| compound | symmetry | method | ΔEf [eV per atom] |
|---|---|---|---|
| ZrCu2Pb | P63/mmc | GGA-PBEsol | -0.10 |